We ran DFT (r2SCAN) on La3Pt2In3 (P-62m, No. 189) and found that its dNN(La–Pt) is 3.07 Å and its NN In–In separation is 3.11 Å.
We ran DFT (r2SCAN) on MnNpO4(OH)2 (P-1) and found that its dNN(O–H) is 0.97 Å, its dNN(Np–O) is 1.84 Å and its dNN(Mn–O) is 1.89 Å.
When C11H10ClN3O (P-1, No. 2) is calculated with r²SCAN+rVV10, the dNN(C–H) is 1.08 Å, the dNN(C–O) is 1.23 Å, the NN N–N separation is 1.29 Å, the dNN(C–N) is 1.35 Å, the NN C–C separation is 1.39 Å and the dNN(C–Cl) is 1.73 Å.
When Cu3Au2Ga (Cmmm, No. 65) is calculated with DFT (r2SCAN), the dNN(Cu–Ga) is 2.58 Å and the dNN(Cu–Au) is 2.64 Å.
When FeNi5Zn4 (P4/mmm, No. 123) is calculated with DFT (r2SCAN), the dNN(Fe–Ni) is 2.46 Å and the dNN(Ni–Zn) is 2.48 Å.
When Ta3V3Sn2 (Pmm2, No. 25) is calculated with DFT (r2SCAN), the NN V–V separation is 2.43 Å, the dNN(Ta–V) is 2.52 Å, the NN Ta–Ta separation is 2.62 Å, the dNN(V–Sn) is 2.83 Å and the dNN(Ta–Sn) is 2.87 Å.
We ran r²SCAN+rVV10 on Ba2BiAs2 (Immm, No. 71) and found that its NN As–As separation is 2.64 Å, its dNN(Bi–As) is 3.17 Å and its dNN(Ba–As) is 3.40 Å.
When Zr4Au3 (I4/mmm) is calculated with DFT (r2SCAN), the dNN(Zr–Au) is 2.85 Å.
When Na2MgHf2S6 (C2/m, No. 12) is calculated with DFT (r2SCAN), the dNN(Hf–S) is 2.55 Å, the dNN(Mg–S) is 2.59 Å and the dNN(Na–S) is 2.85 Å.
When YCo4 (I4/mmm, No. 139) is calculated with DFT (r2SCAN), the NN Co–Co separation is 2.31 Å and the dNN(Y–Co) is 3.03 Å.
When Cu2Cd3P10 (R3m) is calculated with DFT (r2SCAN), the NN P–P separation is 2.19 Å, the dNN(Cu–P) is 2.30 Å and the dNN(Cd–P) is 2.56 Å.
When C10H18O5 (C2, No. 5) is calculated with r²SCAN+rVV10, the dNN(H–O) is 0.99 Å, the dNN(C–H) is 1.09 Å and the dNN(C–O) is 1.42 Å.
When MnOs2O8 (P-1, No. 2) is calculated with r²SCAN+rVV10, the dNN(Os–O) is 1.74 Å and the dNN(Mn–O) is 1.98 Å.
When Zr5Si3S (P6_3/mcm, No. 193) is calculated with DFT (r2SCAN), the dNN(Zr–S) is 2.57 Å and the dNN(Zr–Si) is 2.74 Å.
We ran DFT (r2SCAN) on LaNi4Zn (F-43m, No. 216) and found that its NN Ni–Ni separation is 2.43 Å, its dNN(Ni–Zn) is 2.90 Å and its dNN(La–Ni) is 2.91 Å.
We ran r²SCAN+rVV10 on Ba2GaGeAs (Pmmn, No. 59) and found that its dNN(Ga–As) is 2.45 Å, its dNN(Ga–Ge) is 2.54 Å and its dNN(Ba–As) is 3.32 Å.
We ran DFT (r2SCAN) on YAuGeS3 (Cmcm) and found that its dNN(Au–S) is 2.33 Å, its dNN(Ge–S) is 2.54 Å and its dNN(Y–S) is 2.71 Å.
When Rb2Sb3 (Fmmm, No. 69) is calculated with r²SCAN+rVV10, the NN Sb–Sb separation is 2.79 Å and the dNN(Rb–Sb) is 3.83 Å.
We ran DFT (r2SCAN) on Y3Pd3Al2 (P6_3/mcm, No. 193) and found that its dNN(Y–Pd) is 2.70 Å and its NN Al–Al separation is 2.80 Å.
When La3Ga4Ge4 (P2/m, No. 10) is calculated with DFT (r2SCAN), the dNN(Ga–Ge) is 2.45 Å, the NN Ga–Ga separation is 2.52 Å, the dNN(La–Ga) is 3.06 Å and the dNN(La–Ge) is 3.13 Å.
When Mg14CoAlO16 (Pmmm, No. 47) is calculated with r²SCAN+U, the dNN(Al–O) is 1.84 Å, the dNN(Mg–O) is 2.00 Å and the dNN(Co–O) is 2.10 Å.
When K8HI4Cl3 (R-3m, No. 166) is calculated with r²SCAN+rVV10, the dNN(K–H) is 3.09 Å, the dNN(K–Cl) is 3.16 Å and the dNN(K–I) is 3.43 Å.
We ran DFT (r2SCAN) on Zn2Ga3Al6 (R-3m, No. 166) and found that its dNN(Zn–Al) is 2.75 Å and its dNN(Ga–Al) is 2.83 Å.
When YbMgSi (Pnma) is calculated with DFT (r2SCAN), the dNN(Mg–Si) is 2.71 Å and the dNN(Yb–Si) is 3.02 Å.